Simulation summary

formula, case, method, remark, result
non-crystalline InGaZnO₄, "O atom (bonded to 2 In and 2 Zn; 3.11 Å from the defect) at an O vacancy holding two H (charge 0; as two H on metals; the missing O was bonded to 3 In and 1 Zn; nearest metals Zn at 1.9 Å, In at 2.2 Å, In at 2.2 Å, In at 2.3 Å and Zn at 3.0 Å)", HSE06 on r²SCAN geometries, "such values missed their lab check; a learned potential made the glass; the sign means little, as η is near 1", quadrupole coupling C_Q of ¹⁷O -1.93 MHz
"In-Ga-Zn oxide (amorphous, 1:3:6 metal atomic ratio)", "O atom (neighbours Zn at 1.88 Å (which has 4 O), Zn at 1.97 Å (5 O), Zn at 2.01 Å (4 O), Ga at 2.15 Å (5 O); 3.74 Å from the defect) at interstitial H (charge -1; as H on metal; nearest metals Zn at 1.6 Å, Zn at 1.7 Å, Zn at 2.7 Å, Zn at 3.0 Å and Zn at 3.0 Å)", LAK on r²SCAN geometries, such values missed their lab check; a learned potential made the glass; usually not the lowest form at this charge, quadrupole coupling C_Q of ¹⁷O 2.64 MHz; field-gradient asymmetry η 0.70
amorphous Ga-Zn oxide (Ga:Zn = 5:1), "O atom (bonded to 3 Ga; 3.92 Å from the defect) at interstitial H (charge -1; as a hydroxyl; nearest metals Ga at 2.6 Å, Zn at 2.7 Å, Ga at 3.1 Å, Ga at 3.2 Å and Ga at 3.3 Å)", LAK on r²SCAN geometries, "such values missed their lab check; a learned potential made the glass; metals trap two of the electrons, and in HSE06 such forms are almost never as stable as charge +1; includes a lasting rearrangement of the glass", quadrupole coupling C_Q of ¹⁷O 3.65 MHz
"In-Ga-Zn oxide (amorphous, 4:1:1 metal atomic ratio)", "O atom (bonded to 1 In, 1 Ga and 1 Zn; 3.52 Å from the defect) at interstitial H (charge -1; as a hydroxyl; nearest metals Ga at 2.5 Å, Zn at 2.7 Å, In at 2.7 Å, Zn at 3.1 Å and In at 3.2 Å)", HSE06 on r²SCAN geometries, "such values missed their lab check; a learned potential made the glass; it may ionize in a larger cell; metals trap two of the electrons, and in HSE06 such forms are almost never as stable as charge +1", quadrupole coupling C_Q of ¹⁷O 4.05 MHz
"In-Ga-Zn oxide (amorphous, 1:2:1 metal atomic ratio)", "O atom (bonded to 2 In and 2 Zn; 3.59 Å from the defect) at interstitial H (charge -1; as H on metal; nearest metals Zn at 1.8 Å, In at 1.9 Å, Zn at 2.8 Å, Ga at 3.0 Å and Zn at 3.2 Å)", LAK on r²SCAN geometries, such values missed their lab check; a learned potential made the glass; usually not the lowest form at this charge; includes a lasting rearrangement of the glass, quadrupole coupling C_Q of ¹⁷O -1.69 MHz
"In-Ga-Zn oxide (amorphous, 2:1:2 metal atomic ratio)", "O atom (bonded to 2 In and 2 Zn; 2.70 Å from the defect) at interstitial H (charge -1; as H on metal; nearest metals Zn at 1.8 Å, In at 1.9 Å, Zn at 2.4 Å, In at 3.3 Å and Zn at 3.4 Å)", LAK on r²SCAN geometries, such values missed their lab check; a learned potential made the glass; usually not the lowest form at this charge, quadrupole coupling C_Q of ¹⁷O -2.64 MHz
"In-Ga-Zn oxide (amorphous, 5:1:6 metal atomic ratio)", "O atom (bonded to 1 In and 3 Zn; 2.91 Å from the defect) at an O vacancy holding one H (charge -1; as H on metal; the missing O was bonded to 1 In and 3 Zn; nearest metals Zn at 1.6 Å, Zn at 1.8 Å, In at 2.0 Å, Zn at 2.2 Å and Zn at 3.1 Å)", r2SCAN, "such values missed their lab check; a learned potential made the glass; it may ionize in a larger cell; metals trap two of the electrons, and in HSE06 such forms are almost never as stable as charge +1", quadrupole coupling C_Q of ¹⁷O 2.65 MHz; field-gradient asymmetry η 0.57
"In-Ga-Zn oxide (amorphous, 3:2:1 metal atomic ratio)", "O atom (bonded to 2 Ga; 2.80 Å from the defect) at an O vacancy holding two H (charge 0; as two H on metals; the missing O was bonded to 2 In, 1 Ga and 1 Zn; nearest metals Zn at 1.9 Å, Ga at 2.1 Å, In at 2.5 Å, In at 3.1 Å and In at 3.6 Å)", r2SCAN, such values missed their lab check; a learned potential made the glass, quadrupole coupling C_Q of ¹⁷O 4.69 MHz; field-gradient asymmetry η 0.55
"In-Ga-Zn oxide (amorphous, 5:1:3 metal atomic ratio)", "O atom (bonded to 3 In and 1 Zn; to 4 In without the defect; 1.46 Å from the defect) at an O vacancy holding one H (charge +1; as H on metal; the missing O was bonded to 3 In and 1 Zn; nearest metals Zn at 1.6 Å, In at 2.1 Å, In at 2.6 Å, Zn at 3.0 Å and In at 3.0 Å)", HSE06 on r²SCAN geometries, "such values missed their lab check; a learned potential made the glass; the sign means little, as η is near 1", quadrupole coupling C_Q of ¹⁷O 3.22 MHz
non-crystalline In₂O₃, "O atom (bonded to 3 In; 2.98 Å from the defect) at an O vacancy holding one H (charge -1; as H on metal; the missing O was bonded to 3 In; nearest metals In at 1.8 Å, In at 1.9 Å, In at 2.2 Å, In at 3.5 Å and In at 3.5 Å)", LAK on r²SCAN geometries, "such values missed their lab check; a learned potential made the glass; it may ionize in a larger cell; metals trap two of the electrons, and in HSE06 such forms are almost never as stable as charge +1", quadrupole coupling C_Q of ¹⁷O 5.00 MHz
amorphous indium zinc oxide with an atomic In:Zn ratio of 5:1, "O atom (bonded to 4 In; 3.22 Å from the defect) at interstitial H (charge -1; as a hydroxyl; nearest metals Zn at 2.5 Å, In at 2.6 Å, In at 2.8 Å, In at 2.9 Å and In at 2.9 Å)", r2SCAN, "such values missed their lab check; a learned potential made the glass; it may ionize in a larger cell; metals trap two of the electrons, and in HSE06 such forms are almost never as stable as charge +1; includes a lasting rearrangement of the glass", quadrupole coupling C_Q of ¹⁷O 2.78 MHz; field-gradient asymmetry η 0.76
"In-Ga-Zn oxide (amorphous, 2:2:1 metal atomic ratio)", "O atom (bonded to 1 In and 2 Ga at 1.81 to 2.07 Å), pristine, quenched model 8", r2SCAN, such values missed their lab check; a learned potential made the glass, quadrupole coupling C_Q of ¹⁷O 5.49 MHz; field-gradient asymmetry η 0.41